Computed values

According to DFT (r2SCAN), Mn diffusion along the Σ7 (21-30)[0001] symmetric tilt grain boundary in hcp Ru (remark: this method missed its lab check; may depend on the cell's width) has a change in diffusion activation energy from bulk to boundary (direction of lowest activation energy) of -2.43 eV and an activation energy of the triple product sδD_gb minus that of bulk diffusion (easiest direction) of -3.15 eV.